Simulation summary

arsenic trioxide (space group Pna2_1, no. 33) by HSE06 hybrid DFT -> calculated smallest direct band-gap energy Eg,dir 5.35 eV, calculated band gap in the presence of spin-orbit coupling 5.30 eV [experiment: As2O3 (monoclinic, P21/c): band gap 4.0 eV]
HgZn2SiS5 (space group P1, no. 1) by HSE06 hybrid DFT -> calculated smallest direct band-gap energy Eg,dir 3.10 eV
In4AsP3 (space group P-43m, no. 215) by HSE06+D3 -> calculated smallest direct band-gap energy Eg,dir 1.32 eV, calculated band gap in the presence of spin-orbit coupling 1.26 eV, D_calc 5.13 g/cm3, formation energy with respect to competing phases 5 meV/atom
BiMg2HgAl5Te9 (space group P1) by HSE06 hybrid DFT -> calculated smallest direct band-gap energy Eg,dir 2.36 eV, calculated band gap in the presence of spin-orbit coupling 2.03 eV